Calculations on Cl4GaY (C2/m) with r2SCAN+rVV10 yield a theoretical energy band gap of 3.0 eV.

Calculations on Br4PtTl2 (P4/mmm) with PBEsol yield a theoretical energy band gap of 0.9 eV.

Calculations on an Al3Cu2Ru(101) slab (P4/mmm) (14.2 Å film) with HSE06 yield a theoretical energy band gap of 0.0 eV.

Calculations on As2BaIr2 (I4/mmm) with HISS+SOC yield a theoretical energy band gap of 0.0 eV.

Calculations on Sr3Cu4Al2 (C2/m) with HISS yield a theoretical energy band gap of 0.0 eV.

Calculations on Ag2S4SiZn (Pmn2_1) with r2SCAN+SOC yield a theoretical energy band gap of 1.8 eV. In experiments on Ag2S4SiZn (Pc), the optical gap is 3.28 eV.

Calculations on a CoMnRhSi(110) slab (F-43m) (8.1 Å film) with HSE06 yield a theoretical energy band gap of 0.0 eV.

Calculations on a ClCuIn2Se3(010) slab (Cm) (10.2 Å film) with LDA yield a theoretical energy band gap of 0.8 eV.

With HSE06, we obtain for Au10MoRe (Imm2) a theoretical energy band gap of 0.0 eV.

Calculations on an AlLaZn(110) slab (C2/m) (7.9 Å film) with r2SCAN yield a theoretical energy band gap of 0.0 eV.

Calculations on CaCl2I2Rb2 (I4/mmm) with HSE06 yield a theoretical energy band gap of 5.2 eV.

Calculations on the (010) surface of RaAg2SnS4 (I222) (14.5 Å film) with SCAN+rVV10 yield a theoretical energy band gap of 1.4 eV.

With PBEsol, we obtain for an O4Ra2Zr(100) slab (I4/mmm) (10.5 Å film) a theoretical energy band gap of 2.2 eV.

Calculations on Cd2HgS5Zn2 (Cm) with mTASK yield a theoretical energy band gap of 2.4 eV.

With LDA, we obtain for a Hf3Mo2Pd(010) slab (Cmmm) (6.9 Å film) a theoretical energy band gap of 0.0 eV.

With GAM, we obtain for a MnPd10(001) slab (C2/m) (5.9 Å film) a theoretical energy band gap of 0.0 eV.